Computed values

Q: What does HISS give for the (11-20) surface of Ge5SSe3Te (R3m) (5.9 Å film)?
A: The theoretical band gap is 1.4 eV.

Q: What does DFT-PBEsol give for Rh₂Co₃Ni (C2/m)?
A: The volume is 12 Å³/atom.

Task: estimate the r2SCAN+D3(BJ) result for In₂GaSe₃ (C2/m).
Answer: lattice constant a 11.23 Å, lattice constant b 3.970 Å and lattice constant c 14.90 Å

Q: What does r2SCANh give for ordered AgGaSe₀.₇₅S₁.₂₅ (P1)?
A: The theoretical band gap is 2.0 eV.

Q: What does DFT-HSE06 give for Pb incorporated on the Ga sublattice (Pb_{Ga}) (site 2 of 2) in BaGa₄O₇ (Pmn2₁) (site fraction 1/16) (remark: doubtful)?
A: The theoretical widest gap near the Fermi level is 1.642 eV.

Task: estimate the DFT-PBEsol result for HfZr₂N(010) (Immm) (10.9 Å thin film).
Answer: density of states within about 0.2 eV of the Fermi level 0.727 states/eV per atom

Task: estimate the DFT-r2SCAN result for BaTlSb (P63mc).
Answer: volume 39 Å³/atom

Task: estimate the DFT-PBEsol result for Hf₂Zr₄Pt₃AuNi₂Al₆ (Cm) (remark: doubtful: the cell and its end members may not have kept one structure).
Answer: energy of mixing from HfZr2Pt2NiAl3 and HfZr2Au2NiAl3 in the Amm2 structure 3.321 meV/atom

Q: What does DFT-r2SCAN give for the (101) surface of Hf4CoP (P4/mcc) (8.1 Å film)?
A: The surface energy is 2.0 J/m2.

Q: What does MACE-MPA-0 (machine-learned potential) give for Ga incorporated on the Si sublattice (Ga_{Si}) (site 3 of 8) in Si₈CGe₇ (Pm) (site fraction 1/16)?
A: The substitution energy is 0.2 eV.

Task: estimate the DFT-r2SCAN result for MgZn₂SeTe₂ (P3m1).
Answer: lattice constant a 4.289 Å and lattice constant c 10.58 Å

Q: What does DFT-HSE06 give for BaLaPd₂Ga₂(112̄0) (P3̄m1) (4.5 Å thin film) (remark: doubtful: it includes the strain energy of another functional's geometry)?
A: The surface energy is 0.8 J/m2.

Task: estimate the DFT-HSE06 result for Sb incorporated on the Si sublattice (Sb_{Si}) in barium thiosilicate (Ama2) (site fraction 1/4) (remark: doubtful: it includes the strain energy of another functional's geometry).
Answer: substitution energy 2.8 eV

Task: estimate the DFT-PBEsol result for SrAg₂InGa (Imm2) (remark: without LO-TO splitting).
Answer: highest zone-center phonon 193 cm-1

Q: What does DFT (LDA) give for P incorporated on the Si sublattice (P_{Si}) (site 3 of 4) in ordered Ge₀.₂₅Si₀.₇₅ (P4̄m2) (site fraction 1/24) (remark: doubtful: it includes the strain energy of another functional's geometry)?
A: The substitution energy is 0.1 eV.

Q: What does rVV10 give for GeSbTe (Pnna)?
A: The volume is 34 Å³/atom.

Task: estimate the HISS result for Mn incorporated on the In sublattice (Mn_{In}) (site 2 of 2) in gamma-indium monoselenide (site fraction 1/14).
Answer: net spin moment of the cell 4 μB and largest spin moment on one atom 4.412 μB

Q: What does DFT-HSE06 give for ZnGa₂SiAs₄ (I4̄2m)?
A: The theoretical widest gap near the Fermi level is 1.699 eV and the theoretical gap between filled and empty levels is 1.699 eV.

Q: What does DFT-PBEsol give for In incorporated on the Cu sublattice (In_{Cu}) in stannite copper zinc germanium selenide (site fraction 1/10)?
A: The substitution energy is 0.7 eV.

Q: What does r2SCAN+D3(BJ) give for ordered Ta₂Se₀.₇₅S₀.₂₅ (I4mm)?
A: The density is 12.94 g/cm³, the mean distance to the nearest neighbour is 2.672 Å, the lattice constant a is 4.737 Å, the lattice constant c is 19.63 Å, the mean distance from Se to its 5 nearest neighbours is 2.701 Å and the mean distance from S to its 5 nearest neighbours is 2.573 Å.

Q: What does TM give for Au7AgGa2Sb2 (I4/mmm)?
A: The density of states within about 0.4 eV of the Fermi level is 0.398 states/eV per atom.

Q: What does DD-RSH-CAM give for wolframite indium tantalate?
A: The theoretical widest gap near the Fermi level is 6.498 eV and the theoretical gap between filled and empty levels is 6.498 eV.

Task: estimate the TPSS result for Ca₂ZnN₂(100) (I4/mmm) (7.1 Å thin film).
Answer: work function 2.4 eV

Task: estimate the PET-OMat-S (machine-learned potential) result for a neutral Rh antisite on the Zr site (Rh_{Zr}) in Zr₃IrRhAuZn₃ (P3) (27-atom supercell, referenced to the pure elements).
Answer: formation energy 1.7 eV

Q: What does vdW-DF2 give for the neutral Hf vacancy (V_{Hf}) in ordered Hf₀.₅Zr₀.₅PdCuAl (P4̄m2) (periodic cell with 32 atoms)?
A: The density of states within about 0.4 eV of the Fermi level is 0.506 states/eV per atom.

Q: What does TASK give for InAlTe₃ (Cc)?
A: The electron effective mass is 0.30 m_e.

Task: estimate the r2SCAN+rVV10 result for I incorporated on the Se sublattice (I_{Se}) in MgAl₂Se₄ (I4̄) (site fraction 1/20).
Answer: theoretical widest gap near the Fermi level 3.118 eV and theoretical gap between filled and empty levels 0.000 eV

Q: What does GAM give for the neutral Ni vacancy (V_{Ni}) (site 1 of 2) in ScNi₂AsO₆ (R3) (40-atom supercell, referenced to the pure elements) (remark: doubtful: it includes the strain energy of another functional's geometry)?
A: The formation energy is 1.4 eV.

Q: What does HSE06+D3 give for ordered SnSe₁.₅Te₀.₅ (Pm)?
A: The mean spacing of the layers is 6.455 Å.

Task: estimate the HSE06+D3 result for a two-dimensional crystal of scandium(III) selenide (R3̄m) (1L).
Answer: electron affinity 4.6 eV

Q: What does DFT-r2SCAN give for Cu₃Sn(100) (I4/mmm) (7.7 Å thin film)?
A: The mean distance to the nearest neighbour is 2.590 Å, the distance between the film's outermost nuclei is 6.341 Å and the shortest distance between two atoms is 2.551 Å.

Q: What does MS-PBEl give for cadmium metatantalate (C2/m)?
A: The formation energy is -2.4 eV/atom.